Simulation summary

Crystal & Space group & Functional & Remark & Energy of mixing from VGa2 and VSi2 in the Fddd structure [meV/atom] \\
\hline
GaV$_{2}$Si$_{3}$ & Fdd2 & r2SCAN meta-GGA & doubtful: the reference from which the result counts may be unsound & -31.51 \\